compound; symmetry; system; method; remark; result
antipolar o-HfO2 (Pbca) with 6.25% of cation sites occupied by Y and 6.25% by V; -; zero external stress, random alloy modelled by one Hf28Y2V2O64 SQS; r²SCAN+rVV10; -; "average QTAIM atomic charge of Y 2.25 e; average QTAIM atomic charge of Hf 2.73 e; average QTAIM atomic charge of V 2.35 e; average QTAIM atomic charge of O -1.34 e"
amorphous H12Si108 (a-Si:H, 10 at.% H); -; reaction Si-Si + CH3OH → Si-OCH3 + H-Si of one molecule with one Si-Si bond, Si bonded to 4 Si is attacked and Si bonded to 4 Si leaves, its back bonds at 102°, 104° and 135° to the one 2.47 Å bond chosen for a low TS; rev-vdW-DF2 on r²SCAN+rVV10 geometries; "not checked against measurements; a learned potential made the glass; other bonds change too; some cells of the glass have a lower form"; energy of the molecular precursor state relative to the gas-phase molecule plus the empty glass -0.42 eV
diamond cubic Si; -; substitutional Ge adjacent to substitutional In (Ge_Si–In_Si), total magnetic moment 1 μB for q = 0 and 0 μB for q = -1; DD-r²SCAN; "from an extrapolated curve; such barriers missed their lab check, and real ones can be far lower"; "classical electron capture barrier at charge 0 from the configuration coordinate diagram 1.08 eV; hole capture barrier Eb (classical, CCD, initial charge state q = -1) 0.20 eV"
amorphous In-Ga mixed oxide with a molar In-to-Ga ratio of 1:1; -; O atom (bonded to 3 In and 1 Ga at 1.90 to 2.38 Å), undefected host, quenched structure no. 8; HSE06 on r²SCAN geometries; "such values missed their lab check; a learned potential made the glass"; C_Q (e²qQ/h) of ¹⁷O -4.03 MHz
SiC; P63mc; recoiling C atom, 4H polytype, on one of the polytype's inequivalent sites, bonded to 4 Si, 192-atom cell at 0 K, kicked along [-1 0.52 0.48 0.73], 45° from pointing at a bonded neighbour, on a line that passes 0.9 Å from the Si atom 4.3 Å ahead, one trajectory after a recoil of 27.1 eV; HSE06 on r²SCAN geometries; "not checked against measurements; run without spin, though a magnetic state lies lower"; total formation energy of the relaxed residual defects 11.74 eV
wet-etch step cleaving the Si-H bond of Si(CH3)3-H (cluster model of H-rich SiC or SiCO) with OH⁻ in water; -; 3 added explicit waters, c(etchant) = 1 mol/L, along the associative path; ωB97M-V/C-PCM//B3LYP-D4; this method missed its lab check; "activation free energy at 25 °C (largest rise from the reactants or any earlier minimum) 86.8 kJ/mol; log10 k (Eyring, per bond, k in s⁻¹, 25 °C, 1 M etchant) -2.4"
alpha-quartz SiO2; -; Sn substituting for Si adjacent to a Na interstitial defect (Sn_Si–Na_i), charge 0, spin 1/2, about C1 symmetry, nucleus: O with 1 Si at 1.59 Å, 1 Sn at 2.03 Å and 1 Na at 2.34 Å, 2.03 Å from the atom with the most spin; HSE06; -; Np↑ − Np↓ in the atom's PAW sphere 0.015 electrons
amorphous Ga-Zn oxide (Ga:Zn = 2:1); -; "Ga atom (bonded to 4 O; 3.50 Å from the defect) at interstitial H (charge +1; as a hydroxyl; nearest metals Zn at 2.4 Å, Ga at 2.4 Å, Ga at 2.6 Å, Zn at 2.6 Å and Ga at 2.8 Å)"; LAK on r²SCAN geometries; "such values missed their lab check; a learned potential made the glass; includes a lasting rearrangement of the glass"; ⁷¹Ga QCC (C_Q) 16.1 MHz
MoSi2; I4/mmm; Be migration by the interstitial mechanism; RPBE on r²SCAN geometries; not checked against measurements; "activation energy for migration within the (001) plane 2.81 eV; 3D migration barrier 2.85 eV"
α-Ge; -; substitutional B adjacent to substitutional P (B_Ge–P_Ge), at the measured lattice, charge 0, C3v symmetry, local vibrational mode: the highest of 4, 2-fold degenerate; RPBE; -; harmonic mode frequency ω (64-site supercell, Brillouin zone sampled at one point) 539 cm⁻¹
zinc-blende GaAs; F-43m; C on As's site next to a vacancy of As, net spin 0 μB at charge 0 and 1 μB at charge -1, in a metastable form at charge 0; HISS; "one charge is never the lowest (negative U); such values missed their lab check"; "vertical excitation energy from the defect level to the CBM, initial charge state -1 0.79 eV; vertical emission energy for recombination of a valence band hole with the defect in charge state -1 0.93 eV"
adsorbate-free Mo(110); -; Si atom (bonded to 3 H and N, and to 2 Mo of the surface) of intact adsorbed SiH3(NMe2), surface concentration Γ = 0.89 nm⁻²; PBEsol ΔSCF on r²SCAN+rVV10 geometries; "not checked against measurements; at best metastable, as a reacted form is lower"; core-level Si 2p3/2 binding-energy shift (relative to Si bonded to 3 H and N in gaseous SiH3(NMe2), after adding the adsorbate-free surface's work function) -1.60 eV
amorphous In-Ga mixed oxide with a molar In-to-Ga ratio of 2:1; -; O atom (neighbours Ga at 2.00 Å (which has 5 O), In at 2.09 Å (5 O), In at 2.16 Å (6 O), In at 2.44 Å (7 O)), pristine, quenched model 2, 1 eV broadening, energies calibrated against the measured ZnO peak; r²SCAN with half a core hole; "such values missed their lab check; a learned potential made the glass"; "O K-edge onset energy (σ = 0.25 Mb) 531.48 eV; absorption-weighted mean photon energy ⟨E⟩ at the O K edge from 528 to 548 eV 538.85 eV; energy position of peak 1 of 3 in the O K-edge X-ray absorption near-edge structure 533.6 eV; O K-edge XAS peak position (peak 2 of 3) 539.6 eV; photon energy at the 3rd of 3 O K-edge absorption maxima 545.0 eV"
a single Pd adatom on Ir(111); -; -; r²SCAN+rVV10; this method missed its lab check on barriers; ΔE_hop, easy direction 0.195 eV
ordered Ga0.125Al0.875N; Cm, #8; Ba substituting for Al (Ba_Al), chemically ordered alloy, host site 2a with 4-fold N coordination, d_avg = 1.90 Å, in the growth limit that most favors the defect, μ_Ba = -1.44 eV and μ_Al = -2.23 eV vs. the elements; r²SCAN with HSE06 band edges + a polaron self-interaction correction; "not converged with the cell's size; not checked against measurements"; formation energy (charge 0, Fermi level at VBM) 6.65 eV
interstitial O in amorphous In-Ga-Zn-O with an In:Ga:Zn atomic ratio of 4:1:1; -; at a site where it rests at charge 0 as a peroxide ion, with O bonded to In at 2.32 Å, In at 2.35 Å, Zn at 2.49 Å, and O bonded to In at 2.24 Å, In at 2.27 Å, In at 2.62 Å; r2SCAN; "a learned potential made the glass; not checked against measurements, and a related check on crystals missed; the RPA puts such levels lower in energy; one site in one model; includes a lasting rearrangement of the glass"; E_CBM - E(0/−2) 0.45 eV
polar Pca2₁ HfO2 with cation-site fractions of 3.12% Sr and 6.25% Nb; -; zero external stress, random alloy modelled by one Hf29Nb2SrO64 SQS; r2SCAN; not checked against measurements; direction-averaged optical permittivity 4.80
TiSi2(001) (Strukturbericht C54, clean surface); -; "C atom (in C2H6ClSi; bonded to 3 H and Si; one of 2 alike) of reacted SiMe2Cl2 (split into C2H6ClSi (on Si and Ti) and Cl (on Ti)), surface concentration Γ = 0.64 nm⁻²"; RPBE ΔSCF on r²SCAN+rVV10 geometries; "its lab check passed, but had no case like this; the thin slab distorts; the surface is metastable, as it has a lower form; other products may be lower"; BE(C 1s) relative to the Fermi edge with single-line experimental calibration 284.65 eV
α-Al2O3; R-3c, #167; Ge substituting for Al adjacent to Y substituting for Al (Ge_Al–Y_Al), charge +1, atom: O with 2 Al at 1.86 to 1.91 Å, 1 Ge at 1.94 Å and 1 Y at 2.35 Å, 1.9 Å from the defect; HSE06 ΔSCF on r²SCAN geometries; such values missed their lab check; O 1s core-level binding energy shift from the defect-free crystal 0.40 eV
N1 Ti2; P42/mnm, #136; vacancy-assisted Zn migration, Ti sublattice, paired with V_Ti, rich limits at the elemental references or the onset of spontaneous vacancy formation, other compounds not considered; RPBE on r²SCAN geometries; "the same calculation in r2SCAN missed its lab check; diffusion in real samples may be far faster"; "Q with thermal equilibrium vacancies (Ti-rich limit) 5.29 eV; Q with thermal equilibrium vacancies (N-rich limit) 3.51 eV"
Zr substituting for Ni at the Σ5 (210)[001] symmetric tilt grain boundary in CsCl-type NiAl; -; 88-site bicrystal (narrowest width 5.7 Å, GBs 14 Å apart) with one Zr per 0.37 nm² of GB, stretched normal to the GB plane at 0 K with the lateral cell vectors frozen; RPBE; "not checked against measurements; the boundary with Zr gave way in part first, so it may depend much on the loading steps"; relative difference in ideal tensile strength (segregated minus clean boundary) -25.3 %
amorphous phase of In-Ga-Zn-O with 1:1:2 cation stoichiometry; -; "Zn atom (bonded to 4 O; 3.46 Å from the defect) at an O vacancy holding one H (charge +1; as H on metal; the missing O was bonded to 1 In, 1 Ga and 2 Zn; nearest metals Ga at 1.8 Å, Zn at 2.2 Å, In at 2.5 Å, Zn at 2.9 Å and Ga at 3.2 Å)"; r2SCAN; "such values missed their lab check; a learned potential made the glass; the sign means little, as η is near 1"; "⁶⁷Zn quadrupolar coupling constant C_Q 17.3 MHz; quadrupolar asymmetry 0.95"
the gas-phase dissociation Ta(vinyl)F4 → Ta(vinyl)F3 + F; -; -; CCSD(T)//ωB97X-D3(BJ); not checked against measurements; bond strength (BDE, 0 K) 6.12 eV
Nb2N; P-31m; V migration by the vacancy mechanism, on Nb's site, paired with a vacancy of Nb; PBEsol on r²SCAN geometries; not checked against measurements; binding energy of the solute–vacancy pair (positive values mean binding) 0.14 eV
N1 Ta1; Fm-3m, #225; free-standing (111) nanofilm (thickness 1.14 nm), 9 atomic layers thick, Ta-terminated top and bottom, current in the [10-1] direction at 300 K; r2SCAN; not checked against measurements; "Sharvin conductance per unit width with EF shifted by -0.2 eV 12.6 G₀/nm; Sharvin conductance per unit width with EF shifted by -0.1 eV 14.1 G₀/nm; Sharvin conductance per unit width with EF shifted by +0.1 eV 14.3 G₀/nm; Sharvin conductance per unit width with EF shifted by +0.2 eV 14.8 G₀/nm"
S on Si's site near the interface of pseudomorphic Si0.75Ge0.25 on Si(001); -; 2.1 Å into the Si from interface 1, at a site bonded to 4 Si; TASK; "one site in one model; shallow levels aren't counted"; "equilibrium trap charge state with the Fermi level at Ev of Si0.75Ge0.25 2 e; q(EF = E_CBM), Si0.75Ge0.25 0.00 e"
AlClF adsorbed on RuAl(110) exposing both Al and Ru atoms; -; -; rev-vdW-DF2; -; "net Bader charge of the adsorbate 0.46 e; adsorbate-induced work function change, one adsorbate per 1.01 nm² 0.63 eV; highest harmonic wavenumber of the adsorbate 798 cm⁻¹"
zinc-blende BN; -; vanadium substituting for B, charge 0, spin 1, about Td symmetry, nucleus: V with 4 N at 1.83 Å, part of the defect and with the most spin; DD-PBE0 on HSE06 geometries; "transition-metal guests' couplings missed their lab check; the orbital term is left out, and may be large"; ⁵¹V anisotropic hyperfine coupling constant b (A∥ = A_iso + 2b) 0.00 MHz
amorphous In-Zn mixed oxide with a molar In-to-Zn ratio of 2:1; -; O atom (bonded to 3 In at 2.05 to 2.12 Å), undefected host, quenched structure no. 5; HSE06 on r²SCAN geometries; "such values missed their lab check; a learned potential made the glass"; C_Q (e²qQ/h) of ¹⁷O 5.82 MHz
added helium atom in amorphous Ta36Si14N50; -; in one cell, at the highest saddle of the easiest endless path, with nearby atoms Si 1.85, N 1.93, N 2.03, Si 2.11, Ta 2.63, Ta 2.69 Å away, without zero-point energy; r2SCAN; "not checked against measurements; for H in metallic glasses such barriers are mostly above the measured ones; a learned potential made the glass"; solution energy plus diffusion barrier per atom, from He gas 2.72 eV
amorphous phase of In-Ga-Zn-O with 10:1:1 cation stoichiometry; -; "O atom (bonded to 3 In; 3.62 Å from the defect) at interstitial H (charge -1; as a hydroxyl; nearest metals In at 2.5 Å, In at 2.7 Å, In at 2.8 Å, Ga at 2.8 Å and Ga at 2.9 Å)"; LAK on r²SCAN geometries; "such values missed their lab check; a learned potential made the glass; it may ionize in a larger cell; metals trap two of the electrons, and in HSE06 such forms are almost never as stable as charge +1"; C_Q (e²qQ/h) of ¹⁷O 5.38 MHz
surface formed by adsorbing HBr on bare rutile GeO2(110) at an areal density of 3.7 nm⁻²; -; in-plane supercell area: 1.07 nm2; rev-vdW-DF2//r²SCAN+rVV10; sensitive to the slab's thickness; shift of the vacuum level from the unmodified surface, relative to the potential deep in the slab -0.31 eV